DFT results

formula  system  method  remark  +3/+2 CTL referenced to the VBM of amorphous In2O3 [eV]
oxygen vacancy with incorporated sulfur near the interface between amorphous HfO2 and the amorphous In2O3 beneath it  2.0 Å deep in a-HfO2, measured from interface 1  TASK  one site in one model; a metastable level in HSE06; includes a wider rearrangement of the stack; the same calculation in HSE06 missed its lab check  0.09